| Compound | Symmetry | Case | Theory | Result |
|---|---|---|---|---|
| rutile-type tungsten(IV) oxide | - | pressurized to 3 GPa | hybrid DFT (HSE06) | D(E) averaged from about 0.2 eV below to about 0.2 eV above EF 0.147 states/eV per atom |
| C11b Cr2Al | I4/mmm | uniaxial strain ε = +2% along [100] | WC | D(E) averaged from about 0.2 eV below to about 0.2 eV above EF 0.867 states/eV per atom; average electron speed at the Fermi level 2.686 10⁵ m/s |
| W2Ru3Ni | Cm | - | AM05 | D(E) averaged from about 0.2 eV below to about 0.2 eV above EF 1.075 states/eV per atom |
| AlPd2Cu | P4/mmm | - | MVS | D(E) averaged from about 0.2 eV below to about 0.2 eV above EF 0.200 states/eV per atom; average electron speed at the Fermi level 6.937 10⁵ m/s |
| MnFe4PdPt2 | Pmmm | - | OFR2 | D(E) averaged from about 0.2 eV below to about 0.2 eV above EF 0.640 states/eV per atom; spin polarization near EF -45.54 %; maximum site-projected spin moment 3.631 Bohr magnetons |
| disodium acetylide | Fm-3m | - | LAK | D(E) averaged from about 0.2 eV below to about 0.2 eV above EF 1.111 states/eV per atom; average electron speed at the Fermi level 3.428 10⁵ m/s |
| NbAu2 | P6/mmm | - | DFT (r2SCAN) | D(E) averaged from about 0.2 eV below to about 0.2 eV above EF 0.304 states/eV per atom; average electron speed at the Fermi level 6.242 10⁵ m/s; modulus of rigidity (Hill average) 69.96 GPa; Hill-averaged Young's modulus 187.5 GPa; stiffness matrix element C11 318.2 GPa; stiffness matrix element C12 167.1 GPa |
| LuGaSn2 | P4/nmm | - | MS-PBEl | D(E) averaged from about 0.2 eV below to about 0.2 eV above EF 0.414 states/eV per atom |
| Y2CoMnCSi2 | Cm | - | revTPSS | D(E) averaged from about 0.2 eV below to about 0.2 eV above EF 0.472 states/eV per atom |
| Fe3Cu4 | R3 | +4.5% biaxial strain in the (10-10) plane | hybrid DFT (HSE06) | D(E) averaged from about 0.2 eV below to about 0.2 eV above EF 0.302 states/eV per atom; spin polarization near EF -29.59 %; maximum site-projected spin moment 3.219 Bohr magnetons |
| Ta3Ru3Pd2 | Pmmm | - | DFT (r2SCAN) | D(E) averaged from about 0.2 eV below to about 0.2 eV above EF 0.702 states/eV per atom |
| Pt3In | I4/mmm | +2.4% uniaxial strain along [110] | r²SCAN+D3(BJ)-ATM+SOC | D(E) averaged from about 0.2 eV below to about 0.2 eV above EF 0.766 states/eV per atom; average electron speed at the Fermi level 3.165 10⁵ m/s |